Calculated properties

rev-vdW-DF2 gives the band of the bend of GeH bonded to three Si (2 modes per cell) at the reacting site after the step GeH4(g) → GeH3* + H* (at neighbouring atoms of two dimers in one row (bare Ge and bare Ge)) on clean Si(001)-2×1 (2.4 nm² cell) (remark: the product may have lower forms) a harmonic wavenumber (intensity-weighted mean) of 544 cm-1.
rev-vdW-DF2 gives the band of the rock of CH3 bonded to N (mixed with the antisymmetric Si-O stretch of O bonded to two Si; the 3rd highest in wavenumber of 6 such; 6 modes per cell) at the reacting site after the step O-H* + SiMe2(NMe2)2 → O-SiMe(NMe2)2* + CH4 on amorphous SiO$_2$ with 4.1 OH/nm² (1.5 nm² cell) (remark: such values missed their lab check in r2SCAN+rVV10; one small patch, and a learned potential made the glass; the product may have lower forms) a harmonic wavenumber (intensity-weighted mean) of 1123 cm-1.
PBEsol at r2SCAN's lattice gives P on Si's site next to P on Si's site in beta-Si3N4 (P63/m) (charge -2, C1 symmetry, local vibrational mode: the 3rd highest of 4 found about its light atoms, in a phonon gap) (remark: its lab check passed, but had no case like this; further local modes may be missing) a harmonic wavenumber of 790 cm-1.
RPBE at r2SCAN's lattice gives a defect pair of interstitial H and a Sc substitutional on Si (H$_{\mathrm{i}}$–Sc$_{\mathrm{Si}}$) in 4H-SiC (4H polytype, charge 0, Cs symmetry, local vibrational mode: the 3rd highest of 4, a bend or wag of H across its bond to C) (remark: may lie within the host's longitudinal optical band) a harmonic wavenumber of 957 cm-1.
PBEsol at r2SCAN's lattice gives S on O's site next to interstitial H in monoclinic HfO2 (P21/c) (charge -1, at a 3-fold site of O, C1 symmetry, local vibrational mode: the 3rd highest of 3) a harmonic wavenumber of 883 cm-1.
rev-vdW-DF2 predicts that the band of the antisymmetric deformation of CH3 bonded to Si (mixed with the antisymmetric deformation of CH3 bonded to N; 4 modes per cell) at the reacting site after the step O-H* + SiMe2(NMe2)2 → O-SiMe2(NMe2)* + HNMe2 on hydroxylated (0001) surface of α-Al$_2$O$_3$ at a bridging OH coverage of 15.3 nm⁻² (1.4 nm² cell) (remark: such values missed their lab check in r2SCAN+rVV10; the product may have lower forms) has a harmonic wavenumber (intensity-weighted mean) of 1427 cm-1.